Calculated properties

Q: What does RPBE//rev-vdW-DF2 give for CH2NH2(ads) → CH2(ads) + NH2(ads) on Mo3Si(110) with Si termination?
A: The activation energy from the adsorbed reactant is 1.21 eV.

Q: What does B2GP-PLYP-D3(BJ)//ωB97X-D3(BJ) give for the gas-phase dissociative ionization e⁻ + TaCl4(OiPr) → TaCl3(OiPr)⁺ + Cl + 2 e⁻ (remark: not checked against measurements)?
A: The thermochemical threshold E_th(0 K) is 10.14 eV.

Task: estimate the scalar-relativistic r²SCAN result for the K–Kr pair (neutral atoms, isolated) (lowest-energy electronic state found).
Answer: HOMO eigenvalue at an interatomic distance of 0.25 Å -3.36 eV, HOMO eigenvalue at an interatomic distance of 0.3 Å -3.09 eV, HOMO eigenvalue at an interatomic distance of 0.35 Å -2.89 eV, HOMO eigenvalue at an interatomic distance of 0.4 Å -2.88 eV, HOMO eigenvalue at an interatomic distance of 0.45 Å -4.97 eV and HOMO eigenvalue at an interatomic distance of 0.5 Å -4.43 eV

Task: estimate the binary-encounter-Bethe (BEB) theory on Hartree-Fock orbitals with an ωB97M-V threshold result for gaseous Se(OH)2 (name: dihydroxoselenium) (remark: not checked against measurements).
Answer: maximum total electron ionization cross section σ_max 7.19 Å² and peak position of the electron-impact ionization cross section 80 eV